Computed values

compound, case, method, remark, result
hydroxylated monoclinic HfO₂ (1̄11) facet with 2.3 terminal OH and 2.3 μ-OH groups per nm², "C atom (in C6H6N; bonded to N and 2 C) of the adsorbed product of the step OH* + aniline → NHPh* + H2O, adsorbed at a surface density of 0.76 × 10¹⁴ per cm²", PBEsol ΔSCF on r2SCAN+rVV10 geometries, not checked against measurements; the product may have lower forms, binding-energy shift ΔE_b of the C 1s photoemission peak from that of C bound to N and 2 C in gaseous benzenamine -0.93 eV
periclase (MgO), "substitutional Sn on the Mg site, charge state +2", r2SCAN, -, radial distance R of the 6 nearest O atoms from Sn 2.06 angstrom; stretching force constant between tin and each of its 6 nearest oxygen atoms 9.1 eV/Å²
the reaction SiCl2OCH3* → CH3O* + SiCl2* on Si-terminated TaSi2(10-12), -, harmonic transition-state theory on rev-vdW-DF2, this method missed its lab check on barriers, "log₁₀ of the forward rate constant k_f (s⁻¹) at 200 °C 8.8; log₁₀ of the forward rate constant k_f (s⁻¹) at 300 °C 9.6; log₁₀ of the forward rate constant k_f (s⁻¹) at 400 °C 10.1; common logarithm of the rate constant of the back reaction in s⁻¹ per site, at 300 °C and unit coverages 11.7"
(001)-oriented polar orthorhombic Hf₀.₅Zr₀.₅O₂ (space group Pca2_1) between short-circuited (110)-oriented copper electrodes, "8 cation planes thick, ordered alloy, fcc Cu strained to fit the film, abrupt single-domain model, polarization counted from cubic fluorite, at the interface that the polarization points toward", r2SCAN+rVV10, not checked against measurements; the film reconstructed here, "interfacial Zr–Cu contact density (Zr in the film, Cu in the electrode) 15.1 per nm²; shortest distance from a film zirconium atom to an electrode copper atom 2.82 angstrom; interatomic distance averaged over Zr(film)···Cu(electrode) contacts 3.21 angstrom"
bond scission in a free SiCl₂(NiPr₂) molecule to form SiCl₂ and NiPr₂, -, r2SCAN-D4//ωB97X-D3(BJ), not checked against measurements, bond cleavage energy at 0 K 2.22 eV
"aqueous conversion of [Ni(C6H4O2)(OH)(H2O)3]⁻ (octahedral, triplet, ligand bound by 2 phenolic O) to [Ni(C6H4O2)(OH)(H2O)]⁻ (tetrahedral, triplet, ligand bound by 2 phenolic O)", "balanced by liquid water; ligand, in any protonation state: catecholate", LC-ωPBE-D3(BJ)/SMD//B3LYP-D4 with no outer waters, not checked against measurements, ΔG° at 25 °C -4.0 kJ mol⁻¹
amorphous SiBCN with 8% H (modelled as Si28B24N54C8H10), "reaction Si-N + H2 → Si-H + H-N of one molecule with one Si-N bond, at one 1.74 Å bond picked as typical, with the attacked Si bonded to 4 N, and the leaving N to 1 B and 2 Si at angles of 116° and 121° to the bond", PBE0-D3(BJ) on r2SCAN+rVV10 geometries, "barely checked against measurements; the glass is a bond-switching model; other bonds change too; this glass's gap and easiest reactions may be those of defects; probably about 0.2 eV too low, to judge by coupled cluster on molecules; the attacked bond doesn't fully break", reaction barrier measured from the free molecule and the empty glass 2.06 eV; activation energy relative to the molecule's lowest-energy state next to the bond 1.79 eV
clean TiN(100) surface, "reaction [C4H9O3P]H* + RuCp2 → [C4H9O3P]Ru(C5H5)* + CpH (RuCp2 = bis(cyclopentadienyl)ruthenium) at a full inhibitor layer of butylphosphonic acid (bound by BuPO3H2 → PC4H10O3* + ½ H2; 5.6 per nm²), less one molecule per cell,, 10 Pa gas pressure, 1.78 nm² cell", transition-state theory on r2SCAN+rVV10, not checked against measurements; with estimated vibrations, "log10 of the net turnover frequency in s⁻¹ at 150 °C, neglecting competing reactions -25.9; log10 of the net turnover frequency in s⁻¹ at 250 °C, neglecting competing reactions -20.9; log10 of the net turnover frequency in s⁻¹ at 350 °C, neglecting competing reactions -17.4"
reaction RuH(PF₃)₄(g) + e⁻ → Ru(PF₃)₄⁺(g) + H(g) + 2e⁻, -, PBE0-D3(BJ)//ωB97X-D3(BJ), not checked against measurements, thermochemical threshold at 0 K 10.16 eV
α-GaN, "substitutional Si on the Ga site paired with a missing N atom, spin magnetic moments of 1 and 0 μB in charge states +3 and +2, respectively, metastable in charge state +3", r2SCAN, one charge is never the lowest (negative U); the pair isn't bound at some charges; one charge would lose its carrier to a band; such energies were too low in their lab check, "vertical emission energy for recombination of a conduction band electron with the defect in charge state +3 1.95 eV; E_opt (vertical), hole photoionization to the valence band from charge +3 0.41 eV"
amorphous In-Ga-Zn-O (In:Ga:Zn = 2:1:1), "O atom (bonded to 3 In; 2.75 Å from the defect) at an O vacancy (charge +2; the missing O was bonded to 4 In; nearest metals In at 2.1 Å, In at 2.5 Å, In at 2.6 Å, In at 2.7 Å and Zn at 3.6 Å)", r2SCAN, "not checked against measurements; a learned potential made the glass; without the cell's charged background, about 0.2 eV higher per unit of positive charge; with the core hole its sign may differ", "O 1s binding energy shift without final-state effects, relative to the O average in the defect-free film 0.09 eV; defect-induced initial-state shift in the O 1s binding energy of the same atom 0.51 eV"
NiAs-type CuSn, r2SCAN-optimized geometry, r2SCAN, -, G/A (ballistic) across (0001) 0.808 ×10¹⁵ S/m²; G/A (ballistic) across (101̄0) 0.843 ×10¹⁵ S/m²; G/A (ballistic) across (112̄0) 0.845 ×10¹⁵ S/m²; G/A (ballistic) across (101̄1) 0.815 ×10¹⁵ S/m²